{"compound": "gaseous SnCl2(OiPr)", "system": "name: dichloro(isopropoxo)tin", "method": "G0W0@ωB97X-D3(BJ)//ωB97X-D3(BJ)", "remark": "not checked against measurements", "binding energy of occupied level 25, counted from the highest, with levels of like energy grouped [eV]": 25.1, "binding energy of occupied level 26, counted from the highest, with levels of like energy grouped [eV]": 30.5}
{"compound": "W(110) (clean surface)", "system": "reacted WCl6 (split into Cl4W (on W) and 2 × Cl (on W)), surface concentration Γ = 0.88 nm⁻²", "method": "r2SCAN on r2SCAN+rVV10 geometries", "remark": "other products may be lower", "WF after adsorption [eV]": 4.42}
{"compound": "BF* dissociation to B* and F* on the Rh(100) surface", "method": "rev-vdW-DF2", "TS B···F distance (bond cleavage) [Å]": 2.00, "TS imaginary mode frequency with a frozen slab (absolute value) [cm^-1]": 197, "net Bader charge of the adsorbate at the transition state [e]": -0.24, "ZPE correction to E_a,fwd [eV]": -0.04}
{"compound": "Ge-doped t-Hf0.75Zr0.25O2 (P42/nmc, 3.12% Ge on cation sites)", "system": "σ = 0, single SQS configuration, Hf23Zr8GeO64", "method": "PBEsol", "remark": "the same calculation in r2SCAN+rVV10 missed its lab check", "relative energy with respect to the ferroelectric Pca2_1 phase [meV per formula unit]": 33.0}
{"compound": "clean surface of Al2O3 in the amorphous phase", "system": "C atom (in C3H9Si; bonded to 3 H and Si; one of 3 alike) of reacted SiMe3Cl (split into C3H9Si (on O) and Cl (on Al)), surface concentration Γ = 0.90 nm⁻²", "method": "PBEsol ΔSCF on r2SCAN+rVV10 geometries", "remark": "its lab check passed, but had no case like this; one small patch, and a learned potential made the glass; other products may be lower", "C 1s BE (vs. E_vac of the adsorbate-free surface, one-point calibration to experiment) [eV]": 289.64}
{"compound": "amorphous InGaZnO_x (In/Ga/Zn molar ratio 1/2/1)", "system": "O atom (bonded to 2 Ga and 2 Zn; 3.00 Å from the defect) at interstitial H (charge -1; as H on metal; nearest metals Zn at 1.6 Å, Zn at 1.8 Å, Zn at 2.9 Å, In at 3.3 Å and Ga at 3.5 Å)", "method": "HSE06 on r2SCAN geometries", "remark": "such values missed their lab check; a learned potential made the glass; usually not the lowest form at this charge; includes a lasting rearrangement of the glass", "NQCC C_Q for ¹⁷O [MHz]": 2.85}
{"compound": "cleavage of the Ga–N bond by HF in water for the GaCl2(H2O)-NH2 cluster model of GaN", "system": "with 3 extra explicit water molecules and 1 M etchant, route where the new group first attaches to the metal", "method": "B3LYP-D4/C-PCM", "remark": "this method missed its lab check; the metal has fewer neighbors than in many solids, so may react far more easily than its film; the metal may hold too few waters; ωB97M-V's barriers on metals are below measured ones", "rise in G at 25 °C evaluated between the same two points as the ωB97M-V barrier [kJ mol⁻¹]": 32.7}
{"compound": "1 ML H(fcc)/Ru(0001)", "system": "N atom (in C16H40N4Ta, which has no bond to the surface; bonded to C and Ta) of reacted Ta(NtBu)(NEt2)3 (turned into C16H40N4Ta (with H from the slab, with no bond to the surface)), surface concentration Γ = 0.63 nm⁻²", "method": "r2SCAN+rVV10", "remark": "other products may be lower", "length of the N–C bond [Å]": 1.44, "length of the N–Ta bond [Å]": 1.77, "height along the surface normal, measured from the adsorbate-free slab's topmost heavy atom [Å]": 6.5}
{"compound": "BN", "space_group": "F-43m", "system": "Be on B's site next to Mg on B's site, in its lowest form at each charge", "method": "r²SCAN", "remark": "the pair may not be bound; not checked against measurements", "V_rel (q = -2, E_F = VBM) [Å³]": 13.4, "relaxation volume in charge state -2 with the Fermi level at the conduction band minimum [Å³]": 12.3, "minimum dE_f/dε over defect orientations for biaxial tensile strain in the (001) plane, q = -2, E_F at the VBM [meV/%]": -531, "upper bound over defect orientations of the formation energy change per unit tensile biaxial strain in the (001) plane, charge -2, Fermi level at VBM [meV/%]": -480, "minimum ∂E_form/∂ε over orientations, uniaxial tension along [110] with lateral relaxation, charge state -2, Fermi level at E_v [meV/%]": -276, "formation energy change per unit tensile strain under [110] uniaxial stress, highest value over orientations, q = -2, E_F at the valence band maximum [meV/%]": -220}
{"compound": "reaction Ir(EtCp)(cod)* → Ir(cyclo[C(CH2CH2)CHCHCHCH])(cod)* + H* on Ir(100)", "system": "cod: 1,5-cyclooctadiene", "method": "optB88-vdW//rev-vdW-DF2", "remark": "this method puts whole depositions too far uphill; an adsorbate's ring lies on the surface, and has nearly left its metal", "ΔE_r (each adsorbed species calculated separately) [eV]": -3.16}
{"compound": "layered hexagonal phase of ZnO with a cadmium cation fraction of 25%, constrained to stay flat", "system": "in-plane cell vectors of the wurtzite phase's (0001) plane scaled by -3% biaxial strain, one special quasi-random Zn36Cd12O48 cell", "method": "r2SCAN+rVV10", "average volume per cation [Å³]": 25.35, "c/a axial ratio": 1.754, "average in-plane normal stress, (σ_1 + σ_2)/2, tension positive [GPa]": -10.0}
{"compound": "α-cristobalite SiO2(101) at a hydroxyl coverage of 4.9 nm⁻² (one OH per silanol Si)", "system": "reaction O-Si(SiCl3)Cl2* + OH → O-Si(SiCl3)Cl(OH)* + Cl (ligand's substitution by a radical; following O-H* + Si2Cl6 → O-Si(SiCl3)Cl2* + HCl; the grafted Si is bonded to one O of the surface; SiCl3 = trichlorosilyl), lateral cell size 1.63 nm²", "method": "r2SCAN+rVV10", "pre-reaction HOMO level of the slab relative to E_vac [eV]": -7.78, "slab LUMO energy relative to vacuum before the reaction step [eV]": -1.76, "Δμ_⊥ per cell (TS minus unreacted surface, positive toward vacuum) [e Å]": 0.07}
{"compound": "hydroxylated monoclinic ZrO2(-111), with 4.5 bridging OH per nm²", "system": "C atom (bonded to 2 H, C and Si) of intact adsorbed (3-aminopropyl)triethoxysilane, coverage 0.75 per nm²", "method": "PBEsol ΔSCF on r2SCAN+rVV10 geometries", "remark": "its lab check passed, but had no case like this; a bond of the surface opens", "C 1s BE (vs. E_vac of the adsorbate-free surface, one-point calibration to experiment) [eV]": 289.85}
{"compound": "surface reaction cyclo[CH2CH2CH2CH2CH2](ads) → cyclo[CH2CH2CH2CH2CH](ads) + H(ads) on CoSi2(110) with mixed Co/Si termination", "method": "r2SCAN+rVV10//rev-vdW-DF2", "remark": "not checked against measurements", "ΔE_r (each adsorbed species calculated separately) [eV]": -0.03}
{"compound": "rutile-phase GeO2 (space group P42/mnm) with 4.17% of the Ge atoms replaced by Ta (1.5×10²¹ cm⁻³)", "system": "periodic charge-neutral doping, pristine r2SCAN lattice constants, SOC not included", "method": "TASK on r2SCAN geometries", "remark": "not checked against measurements", "projection of the CBM state onto Ta [%]": 2.7, "spin splitting at the bottom of the conduction band (E_minority − E_majority) [eV]": 0.009}
{"compound": "amorphous HfO2 with 6.7 OH per nm²", "system": "surface O atom (bonded to 2 H and Hf; donating 2 H bonds to Cl; 0.2 Å above the adsorbate-free surface's top heavy atom) beside intact adsorbed WCl6, coverage 0.84 per nm²", "method": "r2SCAN ΔSCF on r2SCAN+rVV10 geometries", "remark": "its lab check passed, but had no case like this; one small patch, and a learned potential made the glass; at best metastable, as a reacted form is lower; a bond of the surface opens", "O 1s BE (vs. E_vac of the adsorbate-free surface, one-point calibration to experiment) [eV]": 537.71, "O 1s CLS relative to the substrate component [eV]": 3.36, "initial-state contribution to the O 1s core-level shift relative to the substrate peak [eV]": 1.88, "final-state term of ΔE_B(O 1s) relative to the substrate peak [eV]": 1.48}
{"compound": "tetragonal STO", "system": "Tc_Ti, charge +2, spin 1/2, about C1 symmetry, nucleus: O with 1 Tc at 1.88 Å, 1 Ti at 2.10 Å and 2 Sr at 2.75 to 2.76 Å, 1.88 Å from the atom with the most spin", "method": "PBEsol on HSE06 geometries", "remark": "some of the distortion may be the host's own; the sign means little, as η is near 1", "¹⁷O NQCC [MHz]": -2.20}
{"compound": "the reaction Ni(tmeda)Cl2* → NiCl2* + tmeda* on Ni/Si-terminated NiSi(111) precovered with 2.6 H per nm²", "system": "1.54 nm² cell, tmeda: tetramethylethylenediamine", "method": "r2SCAN+rVV10//rev-vdW-DF2", "remark": "the same calculation in rev-vdW-DF2 missed its lab check on clean surfaces' barriers; the path may rise further; any barrier to entering the layer is left out; only an estimate, as no saddle converged; may be bound too weakly, as this method favours another spin", "transition-state energy relative to the gas-phase reactant [eV]": -1.38}
{"compound": "bulk AgCl", "space_group": "Fm-3m", "system": "etch reaction AgCl(s) + HI(g) → AgI(g) + HCl(g)", "method": "RPBE//r2SCAN+rVV10", "remark": "only r2SCAN+rVV10 has a lab check's verdict", "overall reaction energy per atom removed [eV]": 0.45}
{"compound": "Si on Ga's site with added H near the interface of Si3N4 on the polar faces of GaN", "system": "depth 0.8 Å in the GaN, Ga-polar (0001) face against Si3N4, interface 1", "method": "r²SCAN", "remark": "one site in one model; its depth differs with its charge; not checked against measurements", "E_bind(H) referenced to H interstitial 4.9 Å deep in GaN, E_F at valence-band maximum of GaN, positive for binding [eV]": 1.08, "H binding energy, interstitial reference 4.9 Å into the GaN (positive = bound), E_F at the GaN midgap [eV]": 1.08}
{"compound": "amorphous In-Zn oxide (In:Zn = 2:1)", "system": "O atom (neighbours In at 2.00 Å (which has 4 O), In at 2.12 Å (6 O), In at 2.16 Å (6 O); 2.0 Å from the defect) at an O vacancy (charge +2; the missing O was bonded to 3 In and 1 Zn; nearest metals In at 2.0 Å, Zn at 2.4 Å, In at 2.5 Å, In at 2.6 Å and Zn at 3.2 Å), 1 eV broadening, energy scale calibrated to ZnO's measured peak", "method": "LAK with a full core hole on r2SCAN geometries", "remark": "such values missed their lab check; a learned potential made the glass", "O K-edge absorption threshold (taken at a cross-section of 0.25 Mb) [eV]": 530.77, "O K-edge XAS centroid (528–548 eV) [eV]": 538.17, "location of the 1st of 3 maxima in the O K-edge absorption cross-section [eV]": 533.4, "O K-edge XAS peak position (peak 2 of 3) [eV]": 536.6, "energy of the 3rd of 3 peaks in the O K-edge XAS spectrum [eV]": 538.6}
{"compound": "dissociation of adsorbed CH3N(CH3)CH2CH(O)N(CH3)CH3 into adsorbed CH3N(CH3)CH(O)CHN(CH3)CH3 and H on Co(0001)", "method": "harmonic transition-state theory on RPBE//rev-vdW-DF2", "lg(k_fwd/s⁻¹) at 200 °C": -3.5, "lg(k_fwd/s⁻¹) at 300 °C": -0.8, "lg(k_fwd/s⁻¹) at 400 °C": 1.1, "log10(k_rev/s⁻¹) at 300 °C, per site at unit coverages": 5.6}
{"compound": "β-Si3N4(0001) (Cl: 6.0 nm⁻², NH: 6.0 nm⁻²)", "system": "etch step (*N)2(*NH)SiCl + HF(g) → (*N)(*NH)SiClF + *NH (HF breaking the Si-N back bond (to *N)), 1.50 nm² slab model", "method": "HSE06-D3(BJ)//r2SCAN+rVV10 with a CCSD(T) cluster correction", "remark": "r2SCAN+rVV10 missed its lab check on barriers; a higher saddle may lie on the way", "reaction barrier measured from the adsorbed initial state [eV]": 1.95, "energy of the transition state with respect to the infinitely separated reactants [eV]": 1.81, "reverse activation energy [eV]": 1.60}
{"compound": "surface reaction CH2CH_ads → CH2C_ads + H_ads on HfN(100), Hf/N termination", "method": "harmonic transition-state theory on rev-vdW-DF2", "remark": "this method missed its lab check on barriers", "lg(k_fwd/s⁻¹) at 200 °C": 0.8, "lg(k_fwd/s⁻¹) at 300 °C": 2.8, "lg(k_fwd/s⁻¹) at 400 °C": 4.2, "log10(k_rev/s⁻¹) at 300 °C, per site at unit coverages": 7.3}
{"compound": "diffusion of the interstitial H along the coincidence interface of Al-terminated θ-CuAl2(001) with N-terminated WC-type TaN(0001)", "system": "matched at 3:15 surface cells, rotated by 15°, TaN strained by 0.1% and -3.7%", "method": "RPBE", "remark": "the same calculation in r2SCAN missed its lab check; an idealized interface", "migration energy barrier in the [010] direction [eV]": 0.79, "migration energy barrier in the [-100] direction [eV]": 0.79, "lowest activation energy for migration along the boundary minus that in the bulk [eV]": 0.67, "migration barrier in the easiest direction minus the bulk's, plus the segregation energy [eV]": 0.23}
{"compound": "amorphous InGaZnO_x (In/Ga/Zn molar ratio 1/1/4)", "system": "O atom (bonded to 4 Zn at 1.94 to 1.99 Å), pristine structure from quench run 6", "method": "HSE06 on r2SCAN geometries", "remark": "such values missed their lab check; a learned potential made the glass; the sign means little, as η is near 1", "NQCC C_Q for ¹⁷O [MHz]": -2.07}
{"compound": "polar Pca2₁ phase of Hf0.5Zr0.5O2 with 3.12 cat.% Zn and compensating vacancies on 1.56% of O sites", "system": "(111)-oriented film at +2% epitaxial strain, biaxial, one Zr16Hf15ZnO63 special quasirandom structure, uniform switching in which polar layers become spacers and vice versa", "method": "HSE06 on r2SCAN+rVV10 geometries", "remark": "not checked against measurements; may be too low, as this method's own top may lie elsewhere; another path to the same state is lower", "energy barrier for polarization reversal [meV per formula unit]": 29.9}
{"compound": "hexagonal lanthana", "space_group": "#164", "system": "Sc_La, charge +1, spin 1/2, about Cs symmetry, nucleus: La with 7 O at 2.33 to 2.77 Å, 2.77 Å from the atom with the most spin, mean of 2 alike", "method": "HSE06", "remark": "the isotropic part lacks core polarization", "A_iso(¹³⁹La) [MHz]": -14.9, "¹³⁹La dipolar hyperfine term A_dip (A∥ = A_iso + 2A_dip) [MHz]": -0.81}
{"compound": "pentatitanium trisilicide", "space_group": "#193", "system": "rhodium diffusion via vacancies, occupying the Ti lattice site, associated with a missing Ti atom", "method": "RPBE on r2SCAN geometries", "remark": "not checked against measurements; activation energies built on it missed their lab check", "diffusion barrier along [001] [eV]": 2.59, "upper bound on the barrier to 3D long-range migration, E_m [eV]": 3.11, "energy of the highest solute–vacancy exchange transition state above the lowest-energy solute–vacancy pair [eV]": 2.53}
{"compound": "amorphous In-Ga-O with In:Ga = 3:1", "system": "O atom (bonded to 4 In; 2.95 Å from the defect) at an O vacancy (charge +2; the missing O was bonded to 2 In and 1 Ga; nearest metals Ga at 2.1 Å, In at 2.5 Å, In at 2.7 Å, In at 3.1 Å and In at 3.2 Å)", "method": "r²SCAN", "remark": "not checked against measurements; a learned potential made the glass; without the cell's charged background, about 0.2 eV higher per unit of positive charge; with the core hole its sign may differ", "O 1s binding energy shift in the initial-state approximation, relative to the O mean in the pristine film [eV]": 0.35, "initial-state O 1s core-level shift (CLS) from the same atom's binding energy in the pristine structure [eV]": 0.22}
{"compound": "amorphous InGaZnO_x (In/Ga/Zn molar ratio 1/3/2)", "system": "O atom (bonded to 2 Ga and 1 Zn; 3.35 Å from the defect) at an O vacancy holding one H (charge +1; as H on metal; the missing O was bonded to 2 In and 1 Ga; nearest metals In at 1.9 Å, In at 2.1 Å, Ga at 2.8 Å, Zn at 3.3 Å and Ga at 3.4 Å)", "method": "r²SCAN", "remark": "not checked against measurements; a learned potential made the glass; without the cell's charged background, about 0.2 eV higher per unit of positive charge; with the core hole its sign may differ", "O 1s binding energy shift in the initial-state approximation, relative to the O mean in the pristine film [eV]": -0.15, "initial-state O 1s core-level shift (CLS) from the same atom's binding energy in the pristine structure [eV]": 0.08}
{"compound": "4H-SiC", "space_group": "P63mc", "system": "Mg on Si's site next to a vacancy of C, 4H polytype, charge -2, Cs symmetry, local vibrational mode: the 2nd highest of 3, mostly of atoms other than the defect's Mg, in a phonon gap", "method": "r²SCAN", "remark": "its lab check passed, but had no case like this", "²⁴Mg → ²⁶Mg isotope shift of the harmonic frequency (defect Mg atom substituted) [cm^-1]": -1.3}